According to BEEF-vdW, Cd substituting for Bi (site 1 of 2) in MnBi2GeS6 in R3 (1 in 6) (remark: not the ground state; doubtful: it includes the strain energy of another functional's geometry) has a substitution energy E$_{sub}$ of 0.45 eV.

According to GGA-PBEsol, AlIn$_{4}$GaP$_{4}$As$_{2}$ in Cm has a directional harmonic mean hole mass ⟨1/m$_{h}$*⟩⁻¹ of 0.120 m0 and a mixing energy relative to In$_{5}$GaP$_{4}$As$_{2}$ and Al$_{5}$GaP$_{4}$As$_{2}$ in the Cm structure of 14.87 meV per atom.

According to GGA-PBEsol, potassium on the barium site ($\mathrm{K_{Ba}}$) in Ba$_{2}$TiRuO$_{6}$ in Cmmm (1 in 6) (remark: doubtful) has a DOS near E$_{F}$ (about ±0.4 eV) of 0.335 states/eV per atom, a spin polarization around the Fermi energy of -3.42 %, a net magnetic moment of the simulation cell (spin only) of 0.990 μ_B and a largest atomic spin magnetic moment of 0.805 μ_B.

According to r²SCAN, the (100) SrAu$_{2}$Al$_{2}$ surface in P4/nmm (6.7 Å film) has an E$_{surf}$ of 0.97 J/m^2.